| formula | space group | functional | magnetic moment [μ_B/atom] |
|---|---|---|---|
| GaV2S4 | Imm2 | r2SCAN meta-GGA | 0.00 |